Crystal; Case; Method; Remark; Shift of the vacuum level from the unmodified surface (against the potential deep in the slab) [eV]
rearranged bare monoclinic HfO2(001) after replacement of 11.4 O/nm² with 2 F each; 1.05 nm² slab cell; r2SCAN+rVV10; a rebuilt layer, which a real surface needn't reach; -0.47